DFT results

* missing O atom with H added, near the boundary of amorphous HfO₂ on amorphous In₃GaZn₂O₈, distance from interface 1 into the amorphous In₃GaZn₂O₈: 0.5 Å: HISS (remark: one site in one model; shallow levels aren't counted; the passivant doesn't stay bonded at the defect) stable charge with the Fermi level at the VBM of amorphous In3GaZn2O8 3 e, stable charge with the Fermi level at the CBM of amorphous In3GaZn2O8 1 e